formula & symmetry & functional & m$_e$* [mₑ] \\
\hline
As2 H3 Li1 O7 & C2/m & r²SCAN & 0.56 \\